Mg30FeVO32 in P4/mmm by r2SCAN+U → formation energy from the elements -2.96 eV per atom